Computed values

La10Ge3As3 (space group P31m, trigonal), neutral lanthanum-site vacancy (next to 3 As, 3 Ge and 8 La), relative to the pure elements, supercell of 48 atoms | r²SCAN+SOC (remark: doubtful: it includes the strain energy of another functional's geometry) | formation energy: 1.18 eV
SrY3Zn4 (space group P4/mmm, tetragonal), neutral yttrium-site vacancy (site 3 of 3), relative to the pure elements, supercell of 32 atoms | LDA (remark: doubtful: it includes the strain energy of another functional's geometry) | formation energy: 2.38 eV
Y2Au2Bi (space group P4/mbm), (100) surface, 11.8 Å film | PBEsol | vacuum work function: 3.64 eV
LaNi4Zn2 (space group I4/mmm, tetragonal) | WC (remark: doubtful: it includes the strain energy of another functional's geometry) | ΔH_f: -0.26 eV atom⁻¹
Cs2NaTiCl6 (space group Fm-3m, cubic) | PBEsol | K_0: 23 GPa
Sc2NS (space group P63/mmc, hexagonal), neutral nitrogen-site vacancy, cell size N_atoms = 32 | HSE06 | DOS within ~0.4 eV of E_F: 0.328 states/eV per atom
WRu3Si2 (101) surface (space group P4/mmm, tetragonal), 11.0 Å thick layer | r²SCAN | surface energy σ: 2.84 J m⁻²
MoCuAl4 (space group I4/mmm, tetragonal), germanium dopant on an aluminum site, 1 out of 16 | LDA (remark: doubtful: it includes the strain energy of another functional's geometry) | substitution energy E_sub: 0.36 eV
Hf4GaC2Se (space group P-6m2, hexagonal), neutral carbon-site vacancy, cell size N_atoms = 32 | PBEsol | DOS within ~0.4 eV of E_F: 0.327 states/eV per atom
LaYRuCu (space group F-43m, cubic) | SevenNet-l3i5 (machine-learned potential) | K_0: 79 GPa
ZrSnSe4 (space group P2/c, monoclinic), two-dimensional crystal, N = 2 layers | HSE06+D3 | calculated VBM–CBM gap: 1.14 eV
Sc2HfIr2 (11-20) surface (space group P-3m1, trigonal), 8.9 Å thick layer | optB88-vdW (remark: doubtful: it includes the strain energy of another functional's geometry) | surface energy σ: 1.83 J m⁻²